Calculated properties

crystal  symmetry  case  method  remark  surface energy σ [J/m^2]
BaCo2F6  No. 162  (11-20) surface, 10.6 Å thick  DFT-PBEsol  -  0.44
WCr  No. 74  (001) surface, 8.5 Å thick  BLYP  doubtful: it includes the strain energy of another functional's geometry  2.49
ZrGaSe  No. 129  (100) surface, 7.3 Å thick  DFT (LDA)  doubtful: it includes the strain energy of another functional's geometry  1.57
RhAl3  No. 194  (11-20) surface, 8.5 Å thick  PET-OMAD-S (machine-learned potential)  -  1.30
CoAg2Cu  No. 160  (11-20) surface, 8.1 Å thick  DFT-PBEsol  -  1.26
Ru2CoCu  No. 187  (11-20) surface, 5.2 Å thick  DFT-r2SCAN  -  2.49
Pd6AuSb2  No. 12  (010) surface, 4.1 Å thick  rev-vdW-DF2  doubtful: it includes the strain energy of another functional's geometry  1.22
BaLaPd2P2  No. 164  (11-20) surface, 4.2 Å thick  r2SCAN+SOC  doubtful: it includes the strain energy of another functional's geometry  1.09